DFT results

r2SCAN meta-GGA gives Pt3AlB (R-3c) an electric field gradient (EFG) Vzz at aluminum nuclei of 2.64 ×10²¹ V/m², a (Vxx − Vyy)/Vzz at the Al site of 0.00, a size of the Al NMR quadrupolar coupling CQ of 9.36 MHz, a highest nuclear quadrupole resonance frequency of aluminum of 2.81 MHz, an electric field gradient (EFG) Vzz at boron nuclei of 1.20 ×10²¹ V/m² and a (Vxx − Vyy)/Vzz at the B site of 0.00.
r2SCAN+rVV10 predicts that CsTlAgCl3 (P21/m) has an electric field gradient (EFG) Vzz at silver nuclei of 7.40 ×10²¹ V/m² and a (Vxx − Vyy)/Vzz at the Ag site of 0.63.
r2SCAN meta-GGA gives SrAu6Ge4 (I-42m) an electric field gradient (EFG) Vzz at strontium nuclei of 6.98 ×10²¹ V/m², a (Vxx − Vyy)/Vzz at the Sr site of 0.00, a size of the Sr NMR quadrupolar coupling CQ of 51.4 MHz, a highest nuclear quadrupole resonance frequency of strontium of 8.57 MHz, an electric field gradient (EFG) Vzz at germanium nuclei of 5.36 ×10²¹ V/m² and a (Vxx − Vyy)/Vzz at the Ge site of 0.93.
r2SCAN meta-GGA gives MnFeRh14 (P4/mmm) an electric field gradient (EFG) Vzz at manganese nuclei of 0.86 ×10²¹ V/m², a (Vxx − Vyy)/Vzz at the Mn site of 0.15, a size of the Mn NMR quadrupolar coupling CQ of 6.89 MHz, a highest nuclear quadrupole resonance frequency of manganese of 2.06 MHz, an electric field gradient (EFG) Vzz at iron nuclei of -0.73 ×10²¹ V/m² and a (Vxx − Vyy)/Vzz at the Fe site of 0.17.
r2SCAN meta-GGA gives Sc2Ni8P (Amm2) an electric field gradient (EFG) Vzz at scandium nuclei of 1.85 ×10²¹ V/m², a (Vxx − Vyy)/Vzz at the Sc site of 0.65, a size of the Sc NMR quadrupolar coupling CQ of 9.83 MHz, a highest nuclear quadrupole resonance frequency of scandium of 2.01 MHz, an electric field gradient (EFG) Vzz at phosphorus nuclei of 1.59 ×10²¹ V/m² and a (Vxx − Vyy)/Vzz at the P site of 0.82.
r2SCAN meta-GGA gives Sc2Fe3Al (R-3m) an electric field gradient (EFG) Vzz at aluminum nuclei of -1.56 ×10²¹ V/m², a (Vxx − Vyy)/Vzz at the Al site of 0.00, a size of the Al NMR quadrupolar coupling CQ of 5.54 MHz and a highest nuclear quadrupole resonance frequency of aluminum of 1.66 MHz.
r2SCAN+rVV10 gives C4H6NiS6 (P21/c) an electric field gradient (EFG) Vzz at nickel nuclei of -16.5 ×10²¹ V/m², a (Vxx − Vyy)/Vzz at the Ni site of 0.61, a size of the Ni NMR quadrupolar coupling CQ of 64.7 MHz and a highest nuclear quadrupole resonance frequency of nickel of 34.3 MHz.
r2SCAN+U gives ZnFe2(AsO4)2(OH)2 (P21/c) an electric field gradient (EFG) Vzz at zinc nuclei of -4.14 ×10²¹ V/m², a (Vxx − Vyy)/Vzz at the Zn site of 0.50, a size of the Zn NMR quadrupolar coupling CQ of 12.2 MHz, a highest nuclear quadrupole resonance frequency of zinc of 3.50 MHz, an electric field gradient (EFG) Vzz at iron nuclei of 2.12 ×10²¹ V/m² and a (Vxx − Vyy)/Vzz at the Fe site of 0.55.
r2SCAN meta-GGA gives Hf3Zr2In2 (C2/m) an electric field gradient (EFG) Vzz at zirconium nuclei of -4.45 ×10²¹ V/m², a (Vxx − Vyy)/Vzz at the Zr site of 0.25, a size of the Zr NMR quadrupolar coupling CQ of 18.9 MHz, a highest nuclear quadrupole resonance frequency of zirconium of 5.61 MHz, an electric field gradient (EFG) Vzz at indium nuclei of 6.14 ×10²¹ V/m² and a (Vxx − Vyy)/Vzz at the In site of 0.76.
r2SCAN meta-GGA predicts that Ca3PtIn3Sn2 (P-62m) has an electric field gradient (EFG) Vzz at calcium nuclei of 0.81 ×10²¹ V/m², a (Vxx − Vyy)/Vzz at the Ca site of 0.31, a size of the Ca NMR quadrupolar coupling CQ of 0.796 MHz, a highest nuclear quadrupole resonance frequency of calcium of 0.169 MHz, an electric field gradient (EFG) Vzz at indium nuclei of -9.90 ×10²¹ V/m² and a (Vxx − Vyy)/Vzz at the In site of 0.21.
r2SCAN meta-GGA predicts that Pt5ZnP (P4/mmm) has an electric field gradient (EFG) Vzz at zinc nuclei of 0.34 ×10²¹ V/m², a (Vxx − Vyy)/Vzz at the Zn site of 0.00, a size of the Zn NMR quadrupolar coupling CQ of 1.00 MHz, a highest nuclear quadrupole resonance frequency of zinc of 0.300 MHz, an electric field gradient (EFG) Vzz at phosphorus nuclei of 1.41 ×10²¹ V/m² and a (Vxx − Vyy)/Vzz at the P site of 0.00.
r2SCAN meta-GGA predicts that Sc6Ga2CO (P4/mmm) has an electric field gradient (EFG) Vzz at oxygen nuclei of -0.34 ×10²¹ V/m², a (Vxx − Vyy)/Vzz at the O site of 0.00, a size of the O NMR quadrupolar coupling CQ of 0.211 MHz and a highest nuclear quadrupole resonance frequency of oxygen of 0.063 MHz.
r2SCAN meta-GGA predicts that Y4AlSiO8N (P21/c) has an electric field gradient (EFG) Vzz at nitrogen nuclei of 1.06 ×10²¹ V/m², a (Vxx − Vyy)/Vzz at the N site of 0.89, a size of the N NMR quadrupolar coupling CQ of 0.526 MHz and a highest nuclear quadrupole resonance frequency of nitrogen of 0.511 MHz.
r2SCAN meta-GGA gives Zn2InAl2 (I4/mmm) an electric field gradient (EFG) Vzz at zinc nuclei of -5.04 ×10²¹ V/m², a (Vxx − Vyy)/Vzz at the Zn site of 0.00, a size of the Zn NMR quadrupolar coupling CQ of 14.9 MHz, a highest nuclear quadrupole resonance frequency of zinc of 4.46 MHz, an electric field gradient (EFG) Vzz at indium nuclei of 1.60 ×10²¹ V/m² and a (Vxx − Vyy)/Vzz at the In site of 0.00.
r2SCAN meta-GGA gives Ta4GeC2 (Cmcm) an electric field gradient (EFG) Vzz at germanium nuclei of 4.75 ×10²¹ V/m², a (Vxx − Vyy)/Vzz at the Ge site of 1, a size of the Ge NMR quadrupolar coupling CQ of 22.5 MHz, a highest nuclear quadrupole resonance frequency of germanium of 3.43 MHz, an electric field gradient (EFG) Vzz at carbon nuclei of -0.91 ×10²¹ V/m² and a (Vxx − Vyy)/Vzz at the C site of 0.12.
r2SCAN+rVV10 gives TlSnBr5 (C2/c) an electric field gradient (EFG) Vzz at thallium nuclei of -7.73 ×10²¹ V/m², a (Vxx − Vyy)/Vzz at the Tl site of 0.56, an electric field gradient (EFG) Vzz at tin nuclei of 15.3 ×10²¹ V/m² and a (Vxx − Vyy)/Vzz at the Sn site of 0.36.